| Crystal | Symmetry | Theory | Result |
|---|---|---|---|
| Ac2TeI2 | R-3m | PBE | calculated density 6.04 g/cm^3; ΔE vs. competing phases -5 meV atom⁻¹; energy of cohesion 3.93 eV atom⁻¹; density of states at the Fermi level 0.43 per eV per atom |
| KB3O5 | Cc | r2SCAN | calculated density 2.05 g/cm^3; ΔE vs. competing phases 14 meV atom⁻¹; energy of cohesion 6.31 eV atom⁻¹ |
| magnesium vanadium oxide MgV4O5 | R3m | r2SCAN+U | calculated density 5.15 g/cm^3; ΔE vs. competing phases 52 meV atom⁻¹ |
| potassium lithium scandium hydride K2LiScH6 | Fm-3m | PBE | calculated density 1.59 g/cm^3; ΔE vs. competing phases 81 meV atom⁻¹; energy of cohesion 2.40 eV atom⁻¹ |
| Re2SbO6 | C2/c | r2SCAN | calculated density 9.01 g/cm^3; ΔE vs. competing phases -14 meV atom⁻¹; energy of cohesion 5.47 eV atom⁻¹; density of states at the Fermi level 0.24 per eV per atom |
| vanadium iron iridium silicide V4FeIrSi2 | Pm | r2SCAN | calculated density 8.36 g/cm^3; ΔE vs. competing phases 83 meV atom⁻¹; energy of cohesion 5.49 eV atom⁻¹; density of states at the Fermi level 0.62 per eV per atom |
| PuSbTe | P4/nmm | r2SCAN+rVV10 | calculated density 9.52 g/cm^3; ΔE vs. competing phases -92 meV atom⁻¹; energy of cohesion 4.14 eV atom⁻¹; density of states at the Fermi level 0.17 per eV per atom |
| Li4Ge | I4/m | r2SCAN | calculated density 2.13 g/cm^3; ΔE vs. competing phases 13 meV atom⁻¹; energy of cohesion 2.36 eV atom⁻¹; density of states at the Fermi level 0.12 per eV per atom |